Computed values

Within r²SCAN, Sr2Rh (space group Fm-3m) is found to have a volume per atom of 32 Å³/atom.

Within r²SCAN, Na4CdSi2Se6 (space group C2) is found to have a ΔHf of -1.0 eV atom⁻¹.

Within r²SCAN+rVV10, C16H10ClCuN5O (space group P-1) is found to have a ΔHf of 0.0 eV atom⁻¹.

Within r²SCAN, Mg7Ni2Cu2 (space group C2/m) is found to have an electronic density of states at the Fermi level N(EF) of 0.41 per eV per atom.